{"formula": "bilayer of α-In2Se3-type In2S3 (fourfold side up) on α-In2Se3-type In2S3 (fourfold side down) in AbBcA AcBbA stacking", "case": "compressive normal stress of 8 GPa across the layers, letters run bottom to top, capital letters denote anions", "xc": "optB86b-vdW", "remark": "not checked against measurements; a layer's own planes slip at some shifts, so it may keep its form only by symmetry", "energy (enthalpy) relative to AbBcA BaCcB stacking [meV per unit cell]": 604.14, "spacing of the atomic planes bounding the van der Waals gap [Å]": 3.045}